TiIr$_{2}$NiSi$_{4}$ (space group Pm, No. 6); GGA-PBE; minimum first-shell distance around Ir: 2.319 angstrom; maximum distance from Ir to its first-shell neighbors: 2.722 angstrom